Simulation summary

Crystal, Space group, System, Functional, Result
In2Al3P5, I-4m2, at 1 GPa, GGA-PBEsol, lowest optical phonon at the zone centre (negative if imaginary) 57.57 cm⁻¹
As2BaHfO8, "C2/m, #12", -, HSE06+BSE, binding energy of the lowest direct exciton 1.203 eV; energy of the lowest bright exciton 4.958 eV; refractive index at 589 nm with excitons 1.850
Ca3BiBrCl2, P4/mmm, -, GGA-PBEsol, formation energy -1.8 eV per atom
zirconium(IV) molybdate, "C2/c, #15", -0.75% uniaxial deformation along [001], GGA-PBEsol, "energy relative to the unstrained cell 0.343 meV/atom; uniaxial stress, positive in tension -1.141 GPa"